Within HSE06, the Zr_Nb defect in TiNbWO8 (space group Amm2) (1 out of 4) (remark: doubtful: the cell isn't fully relaxed) is found to have a ΔE_sub of 0.37 eV.

S substituting for P (next to 2 Ga and 2 In) in InGaPAs (space group Pmm2) (1 in 8) was studied in r2SCAN, where its lattice parameter a equals 4.102 Å, its length of lattice vector b equals 4.092 Å, its cell parameter along the c axis equals 11.62 Å, its average of the 4 shortest interatomic distances from the doping site equals 2.567 Å and its relative change in mean atomic volume equals 0.962 %.

Within LAK, the K_In^{0} defect in K2NaInAs2 (space group C2/c) (supercell of 24 atoms) (remark: doubtful) is found to have a total spin moment ms of the cell of 1.978 μ_B.

V4AlC2P (space group P-6m2) was studied in SevenNet-l3i5 (machine-learned potential), where its atomic volume equals 11.5 A^3/atom.

the AmI2 (001) surface (space group P21/c) (11.4 Å thick layer) was studied in HISS, where its maximum local spin moment equals 6.746 μ_B.

the CaNiSi2 (11-20) surface (space group P63/mmc) (9.6 Å thick layer) was studied in HSE06 (remark: doubtful: it includes the strain energy of another functional's geometry), where its E_surf equals 1.12 J m⁻².

The C_S defect in NiAs-type TiS (1 out of 18) was studied in r2SCAN, where its D(E) averaged from about 0.4 eV below to about 0.4 eV above EF equals 0.634 states/eV per atom.

Within PBEsol+SOC, PrFe2Si2 (space group I4/mmm) (remark: doubtful: the run may have ended in a false, metastable or unconverged electronic or spin state) is found to have a D(E) averaged from about 0.2 eV below to about 0.2 eV above EF of 2.360 states/eV per atom and a maximum local spin moment of 0.013 μ_B.